[LC-ωPBE-D3(BJ)/SMD//B3LYP-D4] Si–O bond-breaking reaction of Si(OSiH3)F2-OSiH3 (SiO2 cluster model) in water with NH2OH as the O-nucleophile, 3 additional explicit water molecules, 1 M etchant, associative pathway, not the lowest path found (remark: this method missed its lab check): effective activation Gibbs energy at 25 °C (maximum rise above the lowest preceding minimum, reactants included) = 46.5 kJ/mol
[ωB97M-V/SMD//B3LYP-D4] Si–O bond-breaking reaction in aqueous HF2⁻ etching of strained SiO2, modeled at SiF2-O in the ring cluster SiF2O(SiH2O)2, 1 M etchant plus 3 more explicit water molecules, associative channel, second alternative to the lowest channel identified (remark: this method missed its lab check): effective activation Gibbs energy at 25 °C (maximum rise above the lowest preceding minimum, reactants included) = 18.1 kJ/mol
[r2SCAN-D4/SMD//B3LYP-D4] aqueous cleavage of the Si-N bond of Si(NH2)2-NH in the ring Si(NH2)2NH(SiH2NH) (a cluster model of silicon nitride) by water, 3 additional explicit water molecules, pure water, associative mechanism (remark: this method missed its lab check; ωB97M-V's Si-N barriers are far below those from measured etch rates): effective activation Gibbs energy at 25 °C (maximum rise above the lowest preceding minimum, reactants included) = 61.1 kJ/mol, log10 k (Eyring, per bond, k in s⁻¹, 25 °C, pure water) = 2.1
[ωB97M-V/SMD//B3LYP-D4] the aqueous cleavage of the Si-N bond of Si(NHSiH3)2(NH2)-NHSiH3 (a cluster model of silicon nitride) by HF with H3O⁺, 3 further explicit waters, etchant at 1 mol/L, its parts already together, associative path (remark: this method missed its lab check; probably overstates the barrier, as another protonated group would leave first; ωB97M-V's Si-N barriers are far below those from measured etch rates): effective activation Gibbs energy at 25 °C (maximum rise above the lowest preceding minimum, reactants included) = 31.0 kJ/mol, log10(k_Eyring/s⁻¹) per bond at 25 °C with 1 mol/L pre-associated etchant = 7.4
[PBE0-D3(BJ)/SMD//B3LYP-D4] the aqueous cleavage of the Si-H bond of SiH(SiH3)2-H (a cluster model of silicon) by HF with acetic acid, 3 further explicit waters, etchant at 1 mol/L, its parts already together, associative path (remark: this method missed its lab check): effective activation Gibbs energy at 25 °C (maximum rise above the lowest preceding minimum, reactants included) = 84.9 kJ/mol, log10(k_Eyring/s⁻¹) per bond at 25 °C with 1 mol/L pre-associated etchant = -2.1
[ωB97M-V/SMD//B3LYP-D4] the aqueous cleavage of the Sn-O bond of Sn(OH)3-OSn(OH)3 (a cluster model of SnO2) by acetic acid, 3 further explicit waters, etchant at 1 mol/L, an alternative to the lowest path found, a path on which the metal first binds the new group (remark: this method missed its lab check; the metal has fewer neighbors than in many solids, so may react far more easily than its film; the metal may hold too few waters; ωB97M-V's barriers on metals are below measured ones; forms with a further bridge, which can be much lower, were left out): effective activation Gibbs energy at 25 °C (maximum rise above the lowest preceding minimum, reactants included) = 52.3 kJ/mol
[PBE0-D3(BJ)/SMD//B3LYP-D4] the aqueous cleavage of the Si-N bond of Si(NH2)F2-N(SiH3)2 (a cluster model of silicon nitride) by water (helped by H3PO4), 3 further explicit waters, etchant at 1 mol/L, associative path (remark: this method missed its lab check; probably overstates the barrier, as another protonated group would leave first; ωB97M-V's Si-N barriers are far below those from measured etch rates): Gibbs free energy barrier at 25 °C (largest rise from the reactants or any preceding minimum, including off-path minima) = 54.4 kJ/mol, log10 of the Eyring rate constant per bond (s⁻¹) at 25 °C and 1 M etchant = 3.3
[ωB97M-V/SMD//B3LYP-D4] F⁻ attack on a SiH(GeH3)(OH)-GeH3 cluster representing SiGe with Si–Ge bond rupture in aqueous medium, microsolvated by 3 extra waters, 1 mol/L etchant, associative route (remark: this method missed its lab check; ωB97M-V's barriers for Ge and SiGe are far above those from measured etch rates): effective activation Gibbs energy at 25 °C (maximum rise above the lowest preceding minimum, reactants included) = 37.3 kJ/mol, log10 of the Eyring rate constant per bond (s⁻¹) at 25 °C and 1 M etchant = 6.3, dilute-limit log k at 25 °C (k = second-order Eyring rate constant per bond in M⁻¹ s⁻¹) = 6.3
[ωB97M-V/C-PCM//B3LYP-D4] aqueous cleavage of the Si-O bond of Si(OH)2-O in the ring Si(OH)2O(SiH2O) (a cluster model of strained SiO2) by water, 3 additional explicit water molecules, pure water, associative mechanism (remark: this method missed its lab check): effective activation Gibbs energy at 25 °C (maximum rise above the lowest preceding minimum, reactants included) = 43.4 kJ/mol, log10 k (Eyring, per bond, k in s⁻¹, 25 °C, pure water) = 5.2
[ωB97M-V/SMD//B3LYP-D4] the aqueous cleavage of the Si-N bond of SiCl(OH)2-NHSiH3 (a cluster model of nitride with leftover Cl) by H3PO4, 3 further explicit waters, etchant at 1 mol/L, associative path (remark: this method missed its lab check; ωB97M-V's Si-N barriers are far below those from measured etch rates): effective activation Gibbs energy at 25 °C (maximum rise above the lowest preceding minimum, reactants included) = 38.6 kJ/mol, log10 of the Eyring rate constant per bond (s⁻¹) at 25 °C and 1 M etchant = 6.0, dilute-limit log k at 25 °C (k = second-order Eyring rate constant per bond in M⁻¹ s⁻¹) = 6.0
[r2SCAN-D4/SMD//B3LYP-D4] aqueous-phase reaction of F⁻ with the gallium silicate model cluster Si(OH)3–OGa(OH)2(H2O) that breaks the Si–O bond, microsolvated by 3 extra waters, 1 mol/L etchant, associative route (remark: this method missed its lab check; a lower path may exist; the metal has fewer neighbors than in many solids, so may react far more easily than its film; the metal may hold too few waters; forms with a further bridge, which can be much lower, were left out): effective activation Gibbs energy at 25 °C (maximum rise above the lowest preceding minimum, reactants included) = 72.8 kJ/mol, log10 of the Eyring rate constant per bond (s⁻¹) at 25 °C and 1 M etchant = 0.0
[DLPNO-CCSD(T)/CBS//B3LYP-D4 plus ωB97M-V/SMD solvation] F⁻ attack on a SiH2F-GeH3 cluster representing SiGe with Si–Ge bond rupture in aqueous medium, microsolvated by 3 extra waters, 1 mol/L etchant, associative route (remark: this method missed its lab check; ωB97M-V's barriers for Ge and SiGe are far above those from measured etch rates): effective activation Gibbs energy at 25 °C (maximum rise above the lowest preceding minimum, reactants included) = 53.0 kJ/mol, log10 of the Eyring rate constant per bond (s⁻¹) at 25 °C and 1 M etchant = 3.5
[LC-ωPBE-D3(BJ)/SMD//B3LYP-D4] the aqueous cleavage of the Si-Si bond of Si(OSiH3)(SiH3)2-SiH3 (a cluster model of silicon under its native oxide) by water, 3 further explicit waters, in pure water, an alternative to the lowest path found, associative path (remark: this method missed its lab check): effective activation Gibbs energy at 25 °C (maximum rise above the lowest preceding minimum, reactants included) = 130.7 kJ/mol
[ωB97M-V/C-PCM//B3LYP-D4] Si–O bond cleavage in the low-k organosilicate cluster model Si(CH3)3–OSiH3 by HF2⁻ with NH4⁺ in aqueous solution, 3 more waters included explicitly, 1 mol dm⁻³ etchant with its components already associated, proceeds directly with no adduct (remark: this method missed its lab check): effective activation Gibbs energy at 25 °C (maximum rise above the lowest preceding minimum, reactants included) = 87.7 kJ/mol, log10(k_Eyring/s⁻¹) per bond at 25 °C with 1 mol/L pre-associated etchant = -2.6
[LC-ωPBE-D3(BJ)/SMD//B3LYP-D4] aqueous cleavage of the Ge-Si bond of Ge(OSiH3)2(SiH3)-SiH3 (a cluster model of SiGe under its native oxide) by F⁻, 3 additional explicit water molecules, 1 M etchant, associative pathway, not the lowest path found (remark: this method missed its lab check; rough, as a constrained structure stands in for a saddle; ωB97M-V's barriers for Ge and SiGe are far above those from measured etch rates): effective activation Gibbs energy at 25 °C (maximum rise above the lowest preceding minimum, reactants included) = 154.1 kJ/mol
[ωB97M-V/C-PCM//B3LYP-D4] GeH3–SiH3 + H2O (aqueous Ge–Si cleavage, SiGe cluster model), 3 additional explicit water molecules, pure water, direct pathway without an adduct, not the lowest path found (remark: this method missed its lab check; ωB97M-V's barriers for Ge and SiGe are far above those from measured etch rates): effective activation Gibbs energy at 25 °C (maximum rise above the lowest preceding minimum, reactants included) = 212.7 kJ/mol
[PBE0-D3(BJ)/SMD//B3LYP-D4] HF2⁻ attack on an Y(OH)F(H2O)-OY(OH)2(H2O) cluster representing Y2O3 with Y–O bond rupture in aqueous medium, with 3 extra explicit water molecules and 1 M etchant, route where the new group first attaches to the metal (remark: this method missed its lab check; rough, as its top isn't a saddle; the metal has fewer neighbors than in many solids, so may react far more easily than its film; the metal may hold too few waters; ωB97M-V's barriers on metals are below measured ones; forms with a further bridge, which can be much lower, were left out): effective activation Gibbs energy at 25 °C (maximum rise above the lowest preceding minimum, reactants included) = 33.1 kJ/mol, log10 of the Eyring rate constant per bond (s⁻¹) at 25 °C and 1 M etchant = 7.0
[DLPNO-CCSD(T)/CBS//B3LYP-D4 plus ωB97M-V/SMD solvation] the aqueous cleavage of the Si-O bond of SiH2(OSiH3)-OSiH3 (a cluster model of hydrogen silsesquioxane) by F⁻, 3 further explicit waters, etchant at 1 mol/L, associative path (remark: this method missed its lab check; rough, as its top isn't a saddle): effective activation Gibbs energy at 25 °C (maximum rise above the lowest preceding minimum, reactants included) = 124.0 kJ/mol, log10 of the Eyring rate constant per bond (s⁻¹) at 25 °C and 1 M etchant = -8.9
[r2SCAN-D4/SMD//B3LYP-D4] aqueous cleavage of the Si-Cl bond of Si(OSiH3)2(OH)-Cl (a cluster model of SiO2 with leftover Cl) by water, 3 additional explicit water molecules, pure water, direct pathway without an adduct, not the lowest path found (remark: this method missed its lab check): effective activation Gibbs energy at 25 °C (maximum rise above the lowest preceding minimum, reactants included) = 45.4 kJ/mol
[DLPNO-CCSD(T)/CBS//B3LYP-D4 plus ωB97M-V/SMD solvation] the aqueous cleavage of the B-O bond of BF2-OSi(OH)3 (a cluster model of borosilicate glass) by HF, 3 further explicit waters, etchant at 1 mol/L, associative path (remark: this method missed its lab check; rough, as its top isn't a saddle): effective activation Gibbs energy at 25 °C (maximum rise above the lowest preceding minimum, reactants included) = 74.2 kJ/mol, log10 of the Eyring rate constant per bond (s⁻¹) at 25 °C and 1 M etchant = -0.2
[ωB97M-V/SMD//B3LYP-D4] aqueous-phase hydrolysis of the Si-N linkage by H3O⁺ in the Si(OH)3-N(CH3)2 cluster representing SiCN, 3 additional explicit water molecules, 1 M etchant, associative pathway, not the lowest path found (remark: this method missed its lab check; ωB97M-V's Si-N barriers are far below those from measured etch rates): effective activation Gibbs energy at 25 °C (maximum rise above the lowest preceding minimum, reactants included) = 36.1 kJ/mol
[PBE0-D3(BJ)/SMD//B3LYP-D4] hydrolysis of the Si–Cl bond of Si(OH)3-Cl in water, 3 additional explicit water molecules, pure water, direct pathway without an adduct, not the lowest path found (remark: this method missed its lab check): effective activation Gibbs energy at 25 °C (maximum rise above the lowest preceding minimum, reactants included) = 46.2 kJ/mol
[PBE0-D3(BJ)/SMD//B3LYP-D4] aqueous cleavage of the B-O bond of [B(OH)3-OSiH3]⁻ (a cluster model of borosilicate glass) by water (helped by H3PO4), dissociative reaction path, 1 M etchant, 3 added explicit waters (remark: this method missed its lab check): effective activation Gibbs energy at 25 °C (maximum rise above the lowest preceding minimum, reactants included) = 47.1 kJ/mol, log10 of the Eyring rate constant per bond (s⁻¹) at 25 °C and 1 M etchant = 4.5
[ωB97M-V/C-PCM//B3LYP-D4] Ti–O bond cleavage by HF in the titanium silicate cluster model Ti(OH)3-OSi(OH)3 in aqueous solution, with 3 extra explicit water molecules and 1 M etchant, route where the new group first attaches to the metal (remark: this method missed its lab check; the metal has fewer neighbors than in many solids, so may react far more easily than its film; the metal may hold too few waters; ωB97M-V's barriers on metals are below measured ones; forms with a further bridge, which can be much lower, were left out): effective activation Gibbs energy at 25 °C (maximum rise above the lowest preceding minimum, reactants included) = 41.6 kJ/mol, log10 of the Eyring rate constant per bond (s⁻¹) at 25 °C and 1 M etchant = 5.5